We ran DFT-PBEsol on PdCo<sub>2</sub>Mn [P3m1, no. 156] and found that its electronic density of states near the Fermi level (within about 0.2 eV) is 1.160 states/eV per atom, its average Fermi velocity is 2.318 10⁵ m/s, its spin polarization around the Fermi energy is -48.19 %, its maximum atom-resolved spin moment is 3.237 Bohr magnetons and its orbital magnetic moment of the most magnetic element is 0.005 Bohr magnetons.

We ran r2SCAN+D3(BJ) on SnTe<sub>2</sub> [P6<sub>3</sub>mc, no. 186] and found that its electronic density of states near the Fermi level (within about 0.2 eV) is 0.334 states/eV per atom.

We ran mBEEF on In<sub>4</sub>V [Im-3m, no. 229] and found that its electronic density of states near the Fermi level (within about 0.2 eV) is 0.418 states/eV per atom, its spin polarization around the Fermi energy is -88.23 % and its maximum atom-resolved spin moment is 1.165 Bohr magnetons.

When Ag<sub>2</sub>LaSi<sub>2</sub> [I4/mmm, no. 139] is calculated with PBEsol+D3, the electronic density of states near the Fermi level (within about 0.2 eV) is 0.264 states/eV per atom.

We ran DFT-PBEsol on Ti<sub>4</sub>ZrN<sub>5</sub> [I4/mmm, no. 139] and found that its electronic density of states near the Fermi level (within about 0.2 eV) is 0.409 states/eV per atom, its arithmetic mean of the Voigt and Reuss shear moduli is 184.3 GPa, its modulus of elasticity (Hill average) is 455.0 GPa, its elastic tensor component C<sub>11</sub> is 519.4 GPa, its elastic tensor component C<sub>12</sub> is 220.7 GPa and its elastic tensor component C<sub>13</sub> is 124.9 GPa.

When La2LuSn2 [Immm] (on the lattice of La2ScSn2) is calculated with DFT-r2SCAN, the electronic density of states near the Fermi level (within about 0.2 eV) is 0.802 states/eV per atom, the arithmetic mean of the Voigt and Reuss shear moduli is 39.09 GPa, the modulus of elasticity (Hill average) is 97.79 GPa, the Voigt-Reuss-Hill Poisson ratio ν<sub>VRH</sub> is 0.251, the longitudinal wave velocity of the polycrystalline aggregate is 3.972 km/s and the v<sub>t</sub> (polycrystal) is 2.291 km/s.

We ran MS1 on PtAg [R-3m] (+0.5% biaxial strain in the (0001) plane) and found that its electronic density of states near the Fermi level (within about 0.2 eV) is 0.736 states/eV per atom, its average Fermi velocity is 4.933 10⁵ m/s, its E<sub>strain</sub> is 0.851 meV atom⁻¹ and its mean in-plane stress (negative in compression) is 1.700 GPa.

When NiCo<sub>3</sub>Hf<sub>2</sub>Si<sub>4</sub> [P-4m2, no. 115] is calculated with DFT (LDA), the electronic density of states near the Fermi level (within about 0.2 eV) is 0.688 states/eV per atom, the arithmetic mean of the Voigt and Reuss shear moduli is 107.4 GPa, the modulus of elasticity (Hill average) is 275.8 GPa, the elastic tensor component C<sub>11</sub> is 323.2 GPa, the elastic tensor component C<sub>12</sub> is 138.5 GPa and the elastic tensor component C<sub>13</sub> is 158.8 GPa.

When RuCaSr<sub>2</sub>O<sub>6</sub> [I4/m, no. 87] ((001) biaxial strain, ε = -0.8%) is calculated with DFT-r2SCAN, the electronic density of states near the Fermi level (within about 0.2 eV) is 0.283 states/eV per atom, the spin polarization around the Fermi energy is 99.99 %, the maximum atom-resolved spin moment is 1.197 Bohr magnetons, the E<sub>strain</sub> is 1.026 meV atom⁻¹ and the mean in-plane stress (negative in compression) is -1.698 GPa.

We ran AM05 on NiTi<sub>3</sub>S<sub>6</sub> [R-3, no. 148] (uniaxial strain ε = +3% along [1-100]) and found that its electronic density of states near the Fermi level (within about 0.2 eV) is 0.366 states/eV per atom.

When Al<sub>5</sub>Rh<sub>2</sub>Ti [Cm, no. 8] (ε = +1.6% along [001], all other strain components zero) is calculated with DFT-HSE06, the electronic density of states near the Fermi level (within about 0.2 eV) is 0.375 states/eV per atom.

We ran r2SCAN+rVV10 on CuNiPdY<sub>3</sub>Si<sub>3</sub> [P-6, no. 174] and found that its electronic density of states near the Fermi level (within about 0.2 eV) is 0.282 states/eV per atom.